DFT results

At the GGA-PBEsol level, Na2Nb2Se3Te (P3m1) shows a theoretical density of 5.869 g/cm³, a mean distance to the closest neighbouring atom of 2.709 angstrom, an a-axis lattice constant of 3.571 angstrom, a c lattice constant of 15.28 angstrom and a mean distance d_avg of the 6 nearest atoms from the Te site of 2.959 angstrom.
At the r2SCAN meta-GGA level, SrMnAgP (P4/nmm) shows a theoretical density of 5.661 g/cm³, a mean distance to the closest neighbouring atom of 2.614 angstrom, an a-axis lattice constant of 3.794 angstrom, a c lattice constant of 11.47 angstrom and a mean distance d_avg of the 4 nearest atoms from the Ag site of 2.683 angstrom.